A surface O atom (bonded to Hf, and to Si of the adsorbate; accepting an H bond from O; 0.1 Å above the adsorbate-free surface's top heavy atom) beside reacted SiMe2Cl2 (split into C2H6ClSi (on Hf and O) and Cl (on Hf)) on hydroxylated monoclinic HfO2(-111) surface (2.3 terminal OH/nm², 2.3 bridging OH/nm²) (adsorbate coverage of 0.76 per nm²) was studied in PBEsol ΔSCF on r²SCAN+rVV10 geometries (remark: its lab check passed, but had no case like this; other products may be lower), where its O 1s BE (vs. E_vac of the adsorbate-free surface, one-point calibration to experiment) equals 535.89 eV and its E_B(O 1s) − E_B(substrate O 1s) equals 0.54 eV.

Within PBEsol ΔSCF on r²SCAN+rVV10 geometries, a surface O atom (bonded to H and Si, and to Ga of the adsorbate; donating an H bond to O; level with the adsorbate-free surface's top heavy atom) beside intact adsorbed Ga2Cl6 on (101) face of alpha-cristobalite SiO2 carrying 4.9 hydroxyls per square nanometre as single silanols (adsorbate coverage of 0.61 per nm²) (remark: its lab check passed, but had no case like this; partly dissociated, with a bond stretched by over 18%) is found to have an O 1s BE (vs. E_vac of the adsorbate-free surface, one-point calibration to experiment) of 539.87 eV and an E_B(O 1s) − E_B(substrate O 1s) of 1.93 eV.

A surface O atom (bonded to 3 Al, and to Ti of the adsorbate; 0.1 Å below the adsorbate-free surface's top heavy atom; O-Al 1.79 to 1.99 Å, O-adsorbate Ti 2.19 Å) beside intact adsorbed TiBr4 on bare α-Al2O3(0001) (coverage 0.73 per nm²) was studied in HSE06 ΔSCF on r²SCAN+rVV10 geometries (remark: its lab check passed, but had no case like this; partly dissociated, with a bond stretched by over 18%), where its O 1s BE (vs. E_vac of the adsorbate-free surface, one-point calibration to experiment) equals 536.00 eV and its E_B(O 1s) − E_B(substrate O 1s) equals 0.76 eV.